First-principles data

| Formula | Symmetry | Case | Theory | Remark | ¹⁷⁷Hf HFC principal value Aii (lowest in magnitude) [MHz] | Intermediate-magnitude principal value of the ¹⁷⁷Hf hyperfine tensor [MHz] | Principal component of A(¹⁷⁷Hf) with the largest absolute value [MHz] |
|---|---|---|---|---|---|---|---|
| monoclinic HfO2 | P21/c | W on Hf's site, charge +1, spin 1/2, about C1 symmetry, nucleus: Hf with 7 O at 2.04 to 2.23 Å, 3.42 Å from the atom with the most spin | HSE06 | hardly checked against measurements for such a metal; the isotropic part lacks core polarization | 25.0 | 25.8 | 28.4 |